Calculated properties

According to PBE saddles and defect formation energies, linear in coverage, Ag(0.6% Sc) with Σ5(310) grain boundaries and 42 nm grain size has an activation energy of silver at the annealed coverage of 0.820 eV.
At the PBE saddles and defect formation energies, linear in coverage level, Ag(0.18% Ca) with Σ5(310) grain boundaries and 80 nm grain size shows an activation energy of silver at the annealed coverage of 1.02 eV.
At the PBE saddles and defect formation energies, linear in coverage level, Ag with 0.15% In, 25 nm grains and Σ5(310) boundaries shows an activation energy of silver at the annealed coverage of 0.352 eV.